Computed values

NiSi (nickel monosilicide) (Pnma, No. 62), As_Si–F_Si pair (with F off-center), MnP-type lattice, 96-site simulation cell, pair at r = 3.00 Å, nominal site separation 2.65 Å, coordination shells share no host atoms, 3 Ni around F
functional: r2SCAN
closest F-Ni contact: 2.01 angstrom
offset Δr(F) from the lattice site: 0.62 angstrom

Mo(acac)3 on the Si-covered Mo(110) surface (Si coverage 11.4 nm⁻²), 1.75 nm² cell, acac: acetylacetonate
functional: optB88-vdW//rev-vdW-DF2
remark: the same calculation in rev-vdW-DF2 missed its lab check on clean surfaces; it binds differently on the clean surface
adsorption energy difference from the bare surface (positive if weaker): 4.72 eV

HfZrO4 (HZO) (Pc, No. 7), O vacancy neighboring substitutional W on the Hf site, polar orthorhombic phase, Hf and Zr in alternate (001) planes, charge +1, spin 1/2, on the O site with 2 Hf and 2 Zr at a mean 2.19 Å, about C1 symmetry, nucleus: Zr with 6 O at 2.06 to 2.23 Å, 3.41 Å from the atom with the most spin
functional: PBEsol on HSE06 geometries
spin-up minus spin-down electron count in the atom's Voronoi cell: -0.006 electrons

cubic boron nitride, substitutional Br on the N site
functional: HSE06
photoluminescence linewidth at 300 K for recombination of a valence-band hole with the defect in charge state +1: 0.81 eV

amorphous multicomponent oxide with In, Ga and Zn cations in a mole ratio of 2:3:1, O atom (neighbours Ga at 1.88 Å (which has 4 O), Zn at 2.09 Å (4 O), In at 2.21 Å (5 O), Ga at 2.23 Å (5 O); 2.1 Å from the defect) at an O vacancy (charge +2; the missing O was bonded to 1 In and 2 Ga; nearest metals In at 2.0 Å, Ga at 2.3 Å, Ga at 2.5 Å, Ga at 3.5 Å and Ga at 3.7 Å), broadening = 1 eV, energy calibrated to expt. ZnO peak
functional: LAK with a full core hole on r2SCAN geometries
remark: such values missed their lab check; a learned potential made the glass; includes a lasting rearrangement of the glass
O K-edge absorption onset at a cross section of 0.25 Mb: 532.31 eV
center of gravity of the O K-edge absorption from 528 to 548 eV: 538.22 eV
oxygen K-edge absorption peak energy (1st of 2 peaks): 533.7 eV
O K-edge XAS peak position (peak 2 of 2): 541.9 eV

amorphous TiSi2O6, reaction Si-O + H2O → Si-OH + H-O of one molecule with one Si-O bond, at one 1.61 Å bond picked as typical, with the attacked Si bonded to 4 O, and the leaving O to 2 Si at an angle of 134° to the bond
functional: r2SCAN+rVV10
remark: barely checked against measurements; a learned potential made the glass; other bonds change too; probably about 0.2 eV too low, to judge by coupled cluster on molecules; the search is unsure in glasses with a metal; the attacked bond doesn't fully break; counted from a lower form of the glass
reaction barrier measured from the free molecule and the empty glass: 1.23 eV

an α-In2Se3-type monolayer of Al2S2Se (S-Al-S-Al-Se from the bottom), the polar form is the one with its fourfold metal below, in a form that is polar, but stacked as AbBaC, on the polar form's lattice
functional: r2SCAN+rVV10
remark: not checked against measurements
energy relative to the polar phase: 4.45 meV per 5-atom cell

amorphous In-Ga-Zn oxide (In:Ga:Zn = 1:3:6), O atom (bonded to 1 Ga and 3 Zn; 3.70 Å from the defect) at an O vacancy (charge 0; the missing O was bonded to 1 Ga and 3 Zn; nearest metals Zn at 1.5 Å, Ga at 2.2 Å, Zn at 2.4 Å, Zn at 2.6 Å and Ga at 3.1 Å)
functional: r2SCAN
remark: such values missed their lab check; a learned potential made the glass; it may ionize in a larger cell
nuclear quadrupole coupling constant C_Q of ¹⁷O: 3.00 MHz
asymmetry parameter η of the electric field gradient tensor: 0.67

amorphous multicomponent oxide with In, Ga and Zn cations in a mole ratio of 10:1:1, In atom (bonded to 5 O; 3.94 Å from the defect) at an O vacancy with one H 2.7 Å away (charge -1; as H on metal; the missing O was bonded to 3 In; the metals nearest to the vacant site are Ga at 1.6 Å, In at 2.1 Å, In at 2.1 Å, In at 2.2 Å and In at 3.9 Å)
functional: r2SCAN
remark: such values missed their lab check, which had only other elements; a learned potential made the glass; it may ionize in a larger cell; metals trap two of the electrons, and in HSE06 such forms are almost never as stable as charge +1
¹¹⁵In quadrupolar coupling constant C_Q: -155 MHz
asymmetry parameter η of the electric field gradient tensor: 0.81

Si-N bond breaking by aqueous NH4⁺/HF2⁻ etchant in the Si nitride model cluster Si(NH2)2(OH)-N(SiH3)2, associative mechanism, 3 additional explicit waters, preformed etchant complex at 1 mol/L
functional: ωB97M-V/SMD//B3LYP-D4
remark: this method missed its lab check; the change with temperature is unreliable; probably overstates the barrier, as another protonated group would leave first; another path, with a much lower barrier, may be taken instead; ωB97M-V's Si-N barriers are far below those from measured etch rates
Gibbs energy of activation at 80 °C taken as the largest increase from the reactants or any preceding minimum: 82.7 kJ mol⁻¹
log₁₀(k_TST/s⁻¹) per bond (80 °C, [preassociated etchant] = 1 M): 0.6

Sn_3 cluster on monolayer MoSe2, before reaction with the surface
functional: rev-vdW-DF2
remark: the same calculation in r2SCAN+rVV10 missed its lab check
energy of the heaped or upright form relative to the flat-lying form: 0.17 eV

(101)-oriented alpha-cristobalite SiO2 with 4.9 Q3 Si-OH surface sites per nm², band of the O-H stretch of OH bonded to Hf (one mode per cell) at the reacting site after the step Hf-O-H* + AlMe3 → Hf-O-AlMe2* + CH4 (earlier: HfCl4 binds at O-H and loses Cl as HCl, then H2O replaces the grafted group's Cl with OH, releasing HCl (three times)), cell area 1.6 nm²
functional: r2SCAN+rVV10
remark: the product may have lower forms
average interatomic distance in the bonds that stretch: 0.958 angstrom
Cartesian force constant of the bonded pair projected onto the bond axis: 51.4 eV/Å²